Calculated properties

Within DFT-PBEsol, ordered In0.25Al0.75N (P3m1) (uniaxial strain ∥ [0001]: -3.6%, transverse dimensions constant) is found to have a strain energy per atom of 16.76 meV atom⁻¹ and a σ (uniaxial, tension positive) of -12.60 GPa.
Within PET-OMAD-S (machine-learned potential), KNaAl2Te4 (I422) (+1.5% uniaxial strain along [001]) is found to have a strain energy per atom of 1.368 meV atom⁻¹ and a σ (uniaxial, tension positive) of 0.968 GPa.
Within PET-OMat-S (machine-learned potential), Fe3Co2Mn (P-3m1) (+1% isotropic strain within the (0001) plane) is found to have a strain energy per atom of 2.693 meV atom⁻¹ and an average in-plane stress (tensile positive) of 3.729 GPa.
Within DFT-PBEsol, HgZn4S5 (R3m) (+1% uniaxial strain along [1-100], other dimensions held) is found to have a strain energy per atom of 0.586 meV atom⁻¹ and a σ (uniaxial, tension positive) of 1.144 GPa.